Simulation summary

* In2Al4As3P3 [P3m1, no. 156]: HSE volume 23.3 Å³/atom